Ti₅Ge₃ in P6₃/mcm ((0001) in-plane biaxial strain of +1%) was studied in LDA, where its calculated band gap equals 0.00 eV. In experiments on unstrained Ti5Ge3 (P63/mcm), the band gap is 0 eV (metallic, no gap).
InSb₃SeTe₅ in Cm was studied in MACE-MPA-0+D3(BJ) (machine-learned potential), where its lowest optical phonon at the zone centre (negative if imaginary) equals -25.29 cm⁻¹.
antiperovskite Mn₃PdN (AFM, alternating (111) planes) was studied in PBEsol, where its net magnetic moment equals 0.00 μB/atom.
Within MACE-MPA-0 (machine-learned potential), NiSi in P6₃/mmc is found to have an energy relative to the Pnma structure of 115.6 meV/atom.
hexagonal close-packed Ti was studied in SCAN, where its density of states within about 0.2 eV of the Fermi level equals 0.956 states/eV per atom and its mean Fermi velocity equals 3.080 10⁵ m/s.
Within PBEsol, Bi in P4/nmm (under 1.5 GPa pressure) is found to have a density of states within about 0.2 eV of the Fermi level of 0.545 states/eV per atom.
Within GW (G₀W₀@PBE), CdI2-type HfS₂ ((0001) in-plane biaxial strain of -1.2%) is found to have a calculated smallest direct gap of 2.782 eV.
Within rev-vdW-DF2, ScGe₂SbTe₅ in P3m1 ((0001) in-plane biaxial strain of -1.5%) is found to have a volume of 28.6 Å³/atom.